At the PET-OMAD-S (machine-learned potential) level, Mo2WAl9 (space group Fmmm) shows a formation energy of -0.22 eV per atom. According to r2SCAN+D3(BJ), ZrSnPt3Se10 (space group P3m1) (at 3 GPa) has a lowest q = 0 optical phonon frequency ν_opt (minus sign if imaginary) of 23.65 cm-1. At the GGA-PBEsol level, Cu2LaMg (space group R-3m) (remark: doubtful) shows an intraband plasma frequency ωp (E ∥ c) of 3.263 eV. According to r²SCAN, ZrCdRbCsO4 (space group I-4) has a cell volume per atom of 21.3 Å^3/atom.